DFT results

1. yttrium iridium silicide (YIr2Si2) (I4/mmm, #139), at 9 GPa: SevenNet-0 (machine-learned potential) lowest q = 0 optical phonon frequency ν_opt (minus sign if imaginary) 100.7 1/cm
2. eitelite Na2MgC2O6, at 2.5 GPa: DFT (PBE) lowest q = 0 optical phonon frequency ν_opt (minus sign if imaginary) 104.1 1/cm, mean high-frequency relative permittivity 2.497, directionally averaged long-wavelength refractive index 1.580, birefringence Δn (ne − no) -0.166 [expt.: Na2MgC2O6 (R-3) at ambient pressure: refractive index 1.594 (at 589 nm, in the basal plane)]
3. ZrAsBr, atomically thin sheet, +1% biaxial strain in its plane: DFT (PBEsol) lowest q = 0 optical phonon frequency ν_opt (minus sign if imaginary) 89.71 1/cm
4. PbSnS2 (R-3m): DFT (PBE) lowest q = 0 optical phonon frequency ν_opt (minus sign if imaginary) -38.56 1/cm
5. BiTe (Fm-3m), +1% biaxial strain in the (110) plane: GFN1-xTB (tight binding) lowest q = 0 optical phonon frequency ν_opt (minus sign if imaginary) 154.2 1/cm
6. indium(II) telluride (I4/mcm, #140), +3% biaxial strain in the (001) plane: SevenNet-l3i5 (machine-learned potential) lowest q = 0 optical phonon frequency ν_opt (minus sign if imaginary) -28.63 1/cm
7. Pb4SSe2Te (Pmmm): DFT (PBEsol) lowest q = 0 optical phonon frequency ν_opt (minus sign if imaginary) -48.04 1/cm
8. cadmium dichloride (R-3m, #166), +3% shear strain between [1-100] and [0001]: MACE-MPA-0+D3(BJ) (machine-learned potential) lowest q = 0 optical phonon frequency ν_opt (minus sign if imaginary) 118.4 1/cm
9. MgO (P42/mnm): rigid-ion Morse (force field) lowest q = 0 optical phonon frequency ν_opt (minus sign if imaginary) 71.18 1/cm
10. chalcopyrite cadmium silicon diarsenide: PET-OMat-S+D3(BJ) (machine-learned potential) lowest q = 0 optical phonon frequency ν_opt (minus sign if imaginary) 40.52 1/cm
11. CdZnS2 (P3m1): DFT (PBEsol) lowest q = 0 optical phonon frequency ν_opt (minus sign if imaginary) 53.83 1/cm
12. cadmium zinc chloride (Cd2ZnCl6), atomically thin sheet: WC lowest q = 0 optical phonon frequency ν_opt (minus sign if imaginary) 42.73 1/cm
13. L10 iron palladium (P4/mmm, #123): EAM (force field) lowest q = 0 optical phonon frequency ν_opt (minus sign if imaginary) 170.3 1/cm
14. wurtzite AlN (P63mc), on the lattice of GaN: r2SCAN meta-GGA lowest q = 0 optical phonon frequency ν_opt (minus sign if imaginary) 245.8 1/cm, mean high-frequency relative permittivity 4.367, directionally averaged long-wavelength refractive index 2.090, birefringence Δn (ne − no) 0.052 [expt.: unstrained AlN (P63mc): electronic permittivity 4.6; unstrained AlN (wurtzite, P63mc): refractive index 2.15 (300 K, infrared)]
15. YAgO2 (P-6m2), started as P-6m2: MACE-MPA-0 (machine-learned potential) lowest q = 0 optical phonon frequency ν_opt (minus sign if imaginary) 63.67 1/cm
16. tungsten molybdenum nitride (WMoN2) (P3m1, #156): SevenNet-0 (machine-learned potential) lowest q = 0 optical phonon frequency ν_opt (minus sign if imaginary) 35.20 1/cm
17. Si3C (P-4m2, #115): GFN1-xTB (tight binding) lowest q = 0 optical phonon frequency ν_opt (minus sign if imaginary) 180.9 1/cm
18. WMoS2Se2 (P3m1, #156), +2% biaxial strain in the (0001) plane, other dimensions held: PET-OMat-S+D3(BJ) (machine-learned potential) lowest q = 0 optical phonon frequency ν_opt (minus sign if imaginary) 14.47 1/cm
19. SnS2O6 (Pa-3): DFT (PBEsol) lowest q = 0 optical phonon frequency ν_opt (minus sign if imaginary) -42.08 1/cm
20. CdZn3SSe3 (R3m, #160): PET-OMAD-S (machine-learned potential) lowest q = 0 optical phonon frequency ν_opt (minus sign if imaginary) 56.29 1/cm
21. diantimony trisulfide (C2/m, #12), -3% biaxial strain in the (001) plane: PBE+D3(BJ) lowest q = 0 optical phonon frequency ν_opt (minus sign if imaginary) 45.40 1/cm
22. intermetallic Ag5CuSn2 (Pmm2, #25): PET-OMat-S (machine-learned potential) lowest q = 0 optical phonon frequency ν_opt (minus sign if imaginary) 31.60 1/cm
23. scandium trichloride (R-3, #148), +4.5% biaxial strain in the (0001) plane: DFT-LDA lowest q = 0 optical phonon frequency ν_opt (minus sign if imaginary) 81.37 1/cm
24. In3AlO6 (R3): DFT (PBE) lowest q = 0 optical phonon frequency ν_opt (minus sign if imaginary) 127.6 1/cm